First-principles data

1. ordered Sn0.5Ge0.5Se2 (space group No. 112): r2SCAN+rVV10 EFG Vzz (Se) -41.4 ×10²¹ V/m², asymmetry parameter η of the Se EFG tensor 0.40
2. La3Rh3Bi4 (space group I-43d): r2SCAN+rVV10 EFG Vzz (La) 7.12 ×10²¹ V/m², asymmetry parameter η of the La EFG tensor 0.00, magnitude of the La quadrupole coupling constant 35.5 MHz, highest ν_NQR(La) 7.60 MHz, EFG Vzz (Rh) -2.97 ×10²¹ V/m², asymmetry parameter η of the Rh EFG tensor 0.00
3. Nb6MoRh (space group No. 200): r²SCAN EFG Vzz (Nb) 12.0 ×10²¹ V/m², asymmetry parameter η of the Nb EFG tensor 0.13, magnitude of the Nb quadrupole coupling constant 92.5 MHz, highest ν_NQR(Nb) 15.4 MHz, EFG Vzz (Mo) 0.00 ×10²¹ V/m², EFG Vzz (Rh) 0.00 ×10²¹ V/m²
4. NbRu6Ga5 (space group No. 65): r²SCAN EFG Vzz (Nb) -0.36 ×10²¹ V/m², asymmetry parameter η of the Nb EFG tensor 0.01, magnitude of the Nb quadrupole coupling constant 2.77 MHz, highest ν_NQR(Nb) 0.461 MHz
5. Y3GeTe2 (space group No. 15): r2SCAN+rVV10 EFG Vzz (Ge) -1.95 ×10²¹ V/m², asymmetry parameter η of the Ge EFG tensor 0.13, magnitude of the Ge quadrupole coupling constant 9.24 MHz, highest ν_NQR(Ge) 1.54 MHz
6. Sc8Rh2Al (space group No. 44): r²SCAN EFG Vzz (Rh) 7.79 ×10²¹ V/m², asymmetry parameter η of the Rh EFG tensor 0.80, EFG Vzz (Al) -1.16 ×10²¹ V/m², asymmetry parameter η of the Al EFG tensor 0.61, magnitude of the Al quadrupole coupling constant 4.11 MHz, highest ν_NQR(Al) 1.16 MHz
7. YCr4Fe8 (space group No. 139): r²SCAN EFG Vzz (Y) -1.39 ×10²¹ V/m², asymmetry parameter η of the Y EFG tensor 0.00, EFG Vzz (Cr) -1.90 ×10²¹ V/m², asymmetry parameter η of the Cr EFG tensor 0.22, magnitude of the Cr quadrupole coupling constant 6.89 MHz, highest ν_NQR(Cr) 3.47 MHz
8. K3LuSb2O6 (space group No. 164): r²SCAN EFG Vzz (Lu) -3.89 ×10²¹ V/m², asymmetry parameter η of the Lu EFG tensor 0.00, magnitude of the Lu quadrupole coupling constant 328 MHz, highest ν_NQR(Lu) 70.3 MHz, EFG Vzz (Sb) -31.7 ×10²¹ V/m², asymmetry parameter η of the Sb EFG tensor 0.00
9. Ca2SiSe4 (space group Pnma): r2SCAN+rVV10 EFG Vzz (Si) -0.44 ×10²¹ V/m², asymmetry parameter η of the Si EFG tensor 0.03
10. SrAl12O19 (strontium hexaluminate) (space group No. 194): r²SCAN EFG Vzz (Sr) -1.99 ×10²¹ V/m², asymmetry parameter η of the Sr EFG tensor 0.00, magnitude of the Sr quadrupole coupling constant 14.7 MHz, highest ν_NQR(Sr) 2.45 MHz
11. BaRhCuSb2 (space group No. 129): r²SCAN EFG Vzz (Cu) -0.75 ×10²¹ V/m², asymmetry parameter η of the Cu EFG tensor 0.00, magnitude of the Cu quadrupole coupling constant 3.97 MHz, highest ν_NQR(Cu) 1.98 MHz
12. BaGa2SiSe6 (space group No. 1): r2SCAN+rVV10 EFG Vzz (Ba) -1.62 ×10²¹ V/m², asymmetry parameter η of the Ba EFG tensor 0.99, magnitude of the Ba quadrupole coupling constant 9.25 MHz, highest ν_NQR(Ba) 5.33 MHz, EFG Vzz (Si) 0.41 ×10²¹ V/m², asymmetry parameter η of the Si EFG tensor 0.26